First-principles data

## rhombohedral NiPt3P8 (#148)
r²SCAN results
density: 8.15 g/cm³
energy above competing phases: 20 meV/atom
cohesive energy: 4.75 eV/atom